Computed values

According to r2SCAN+rVV10, a surface Pd atom (bonded to 9 Pd, and to C of the adsorbate; 0.2 Å above the adsorbate-free surface's top heavy atom) beside intact adsorbed Mo(CO)6 on uncovered (111) face of palladium (adsorption density 0.95 nm⁻²) (remark: at best metastable, as a reacted form is lower) has a shortest bond length Pd-Pd of 2.74 Å, a longest bond length Pd-Pd of 2.89 Å and a bond length Pd-C (to the adsorbate) of 2.07 Å.